DFT results

Compound & Case & Functional & Remark & Result \\
\hline
bare Ta(110) surface & surface Ta atom (bonded to H and 10 Ta; level with the adsorbate-free surface's top heavy atom) beside reacted SiH2I2 (split into SiH (on Ta), H (on Ta) and 2 × I (on Ta)), θ = 0.81 nm⁻² & RPBE ΔSCF on r2SCAN+rVV10 geometries & its lab check passed, but had no case like this; other products may be lower & core-level Ta 4f7/2 binding energy (from the Fermi level, calibrated to one measured line) 21.86 eV; core-level Ta 4f7/2 binding-energy shift (relative to the substrate's own line) 0.29 eV \\
TaN(100) (cubic, clean, distorted) & surface Ta atom (bonded to 5 N, and to O of the adsorbate; 0.6 Å below the adsorbate-free surface's top heavy atom) beside intact adsorbed AlMe2(OiPr), θ = 0.65 nm⁻² & r2SCAN ΔSCF on r2SCAN+rVV10 geometries & its lab check passed, but had no case like this; the thin slab distorts; the surface is metastable, as it has a lower form; the slab is probably too thin, so it may be 0.4 eV off; its calibration, in a metal, may not carry over & core-level Ta 4f7/2 binding energy (from the Fermi level, calibrated to one measured line) 24.01 eV \\